First-principles data

Within r²SCAN, the Si-doped Σ5 (310)[001] symmetric tilt grain boundary in bcc W (solute coverage 1.26 atoms/nm²) (remark: this method missed its lab check) is found to have a minimum segregation energy over all sites, relative to the most stable bulk W site (negative if bound) of -1.14 eV.